First-principles data

| Formula | Symmetry | System | Method | Remark | Result |
|---|---|---|---|---|---|
| orthorhombic Al6NiCo3Ru2 | Pmmm, #47 | neutral antisite Ni on the Al sublattice (Ni(Al)) (next to 6 Al, 4 Co, 2 Ni and 2 Ru), simulation box of 24 atoms | r²SCAN | doubtful | mean outward shift of the defect site's first shell of neighbours -0.013 Å; largest shift of a host atom 0.038 Å |
| monoclinic BeMnTe2 | Cm, #8 | - | PBEsol+DMFT | not the ground state | largest lasting moment of a d shell in the paramagnet 4.833 μB; largest instantaneous moment of a d shell 4.851 μB |
| tetragonal Pd4CaGe2 | P42/mnm, #136 | Au incorporated on the Pd sublattice (Au(Pd)), 1 out of 16 | r2SCAN+rVV10 | - | density of states within about 0.4 eV of the Fermi level 0.437 states/eV per atom |
| Ca3Ni8In | R3m | neutral Ni vacancy (site 1 of 4), 36-atom cell | PBEsol | - | density of states within about 0.4 eV of the Fermi level 0.902 states/eV per atom |
| monoclinic Rb2TeO2F4 | C2/m, #12 | (110)-oriented surface, thickness t = 20.7 Å | r²SCAN | - | electron affinity 2.07 eV |
| tetragonal Ba2O | P4/nmm, #129 | (100)-oriented surface, thickness t = 12.6 Å | r²SCAN | - | density of states within about 0.2 eV of the Fermi level 0.866 states/eV per atom |
| CsCl-type ruthenium aluminide | - | Be incorporated on the Ru sublattice (Be(Ru)), 1 out of 16 | r2SCAN+SOC | - | density of states within about 0.4 eV of the Fermi level 0.635 states/eV per atom |
| MgPb3S2Se2 | R3m | (11-20) surface, 10.3 Å film | r²SCAN | - | calculated smallest direct gap 0.975 eV |
| tetragonal AlRu2Sc3 | P4/mmm, #123 | (110)-oriented surface, thickness t = 9.1 Å | r2SCAN+SOC | - | surface energy 1.88 J/m2 |
| monoclinic Zr6Hf2SiCN4 | C2, #5 | - | PET-MAD-S 1.6 (machine-learned potential) | - | formation energy -1.34 eV/atom |
| tetragonal NiScMg | P4/mmm, #123 | (110)-oriented surface, thickness t = 6.7 Å | TASK | - | work function 3.30 eV |
| tetragonal Ru2CaAs2 | I4/mmm, #139 | (100)-oriented surface, thickness t = 4.2 Å | MGGAC | - | density of states within about 0.2 eV of the Fermi level 0.963 states/eV per atom |
| tetragonal PdMnNb2 | P4/mmm, #123 | Pt incorporated on the Pd sublattice (Pt(Pd)), 1 out of 8 | PBEsol | - | density of states within about 0.4 eV of the Fermi level 0.836 states/eV per atom |
| tetragonal Ni4LaSi2 | I4/mcm, #140 | (101)-oriented surface, thickness t = 10.3 Å | r²SCAN | - | density of states within about 0.2 eV of the Fermi level 0.674 states/eV per atom |
| Mn2GeI6 | P-31m | neutral Mn vacancy, 27-atom cell | mTASK | not the ground state | net spin moment of the cell 23 μB; largest spin moment on one atom 4.646 μB |
| cubic potassium copper fluoride (KCuF3) | Pm-3m, #221 | neutral Cu monovacancy (V(Cu)), simulation box of 40 atoms | PBEsol | - | density of states within about 0.4 eV of the Fermi level 0.309 states/eV per atom |
| tetragonal CoNbSi | P4/nmm, #129 | - | MACE-MPA-0 (machine-learned potential) | - | elastic constant C44 109.8 GPa; Poisson's ratio (Hill average) 0.277; longitudinal speed of sound in a polycrystal 6.777 km/s; transverse speed of sound in a polycrystal 3.764 km/s; elastic Debye temperature 522.8 K |
| orthorhombic Zn4SeTe3 | Pmm2, #25 | neutral Te monovacancy (V(Te)) (site 2 of 2), vs. pure elements, 32 atoms/cell | PBEsol | - | formation energy 2.99 eV |
| trigonal GaIn5P4As2 | P3m1, #156 | neutral H interstitial (H(i)), vs. pure elements, 36 atoms/cell | r²SCAN | - | formation energy 1.32 eV |
| cubic InSc3S | Pm-3m, #221 | neutral Sc monovacancy (V(Sc)), simulation box of 40 atoms | r²SCAN | - | density of states within about 0.4 eV of the Fermi level 0.566 states/eV per atom |
| monoclinic Sn3TaS2Se6 | P2/m, #10 | ultrathin sheet, 1-layer | r2SCAN+D3(BJ)+SOC | - | cleavage energy 0.31 J/m2 |
| Pb4S3Se | P-1 | neutral Li interstitial, 32-atom cell | HSE06 | - | calculated widest gap near the Fermi level 0.816 eV; calculated gap between filled and empty levels 0.000 eV |
| monoclinic Au6RhZr2 | C2/m, #12 | - | HSE06 | - | calculated band gap 0.00 eV |
| monoclinic SnCu2Te3 | Cm, #8 | Ag incorporated on the Cu sublattice (Ag(Cu)), 1 out of 10 | r²SCAN | - | density of states within about 0.4 eV of the Fermi level 0.171 states/eV per atom |
| tetragonal Cu2Pt2Y | I4/mmm, #139 | (100)-oriented surface, thickness t = 7.5 Å | r²SCAN | - | density of states within about 0.2 eV of the Fermi level 0.310 states/eV per atom |
| orthorhombic CoLaC2 | Amm2, #38 | - | SevenNet-l3i5 (machine-learned potential) | - | formation energy -0.35 eV/atom |
| Mg2Pd3Zn | P4/mmm | - | PBEsol | without LO-TO splitting | highest zone-center phonon frequency 297 cm-1 |
| tetragonal CrScO4 | I41/amd, #141 | (110)-oriented surface, thickness t = 7.2 Å | HSE06 | doubtful: the run may have ended in a false, metastable or unconverged electronic or spin state | calculated band gap 0.00 eV |
| trigonal CuMgAs | P3m1, #156 | neutral Cu monovacancy (V(Cu)) (7-fold site), vs. pure elements, 54 atoms/cell | HSE06 | doubtful: it includes the strain energy of another functional's geometry | formation energy -0.33 eV |
| MoCoP | Pnma | (100) surface, 5.7 Å film | r²SCAN | - | density of states within about 0.2 eV of the Fermi level 0.907 states/eV per atom |
| tetragonal Co3Ir2 | I4/mmm, #139 | (110)-oriented surface, thickness t = 3.7 Å | PBEsol+DMFT | - | largest lasting moment of a d shell in the paramagnet 1.342 μB; largest instantaneous moment of a d shell 1.785 μB; mass enhancement of the quasiparticles 3.626 |
| orthorhombic MnZr2Hf3 | Cmmm, #65 | (100)-oriented surface, thickness t = 4.9 Å | rev-vdW-DF2 | - | density of states within about 0.2 eV of the Fermi level 1.256 states/eV per atom |